Computed values

Task: estimate the GGA-PBEsol result for InN4Sc2Y (#119).
Answer: E_f -1.43 eV per atom

Q: What does GGA-PBE give for Ga2InO6Sc (#146) (remark: doubtful: it includes the strain energy of another functional's geometry)?
A: The E_mix (ref. ScIn3O6 and ScGa3O6, both R3) is 9.957 meV atom⁻¹.

Q: What does PW91 give for substitutional La on the Ca site in hexagonal Laves phase CaMg2 (1-in-12 replacement)?
A: The N(E) within ~0.4 eV of EF is 0.689 states/eV per atom.

Q: What does GGA-PBE give for F4InNa(11-20) surface (#166) (5.8 Å thick film)?
A: The mean nearest-neighbour (NN) spacing is 2.119 angstrom, the slab thickness between the outermost nuclei is 5.483 angstrom and the smallest interatomic separation is 2.032 angstrom.